Calculations on the transition state of the gas-phase protolysis Rh(acac)3 + HCl → Rh(acac)2Cl + Hacac (singlet path; Hacac: acetylacetone (enol), acac: acetylacetonate) with ωB97X-D3(BJ) yield an imaginary frequency magnitude of 153 1/cm and a Hirshfeld charge of the first reactant fragment of 0.33 e.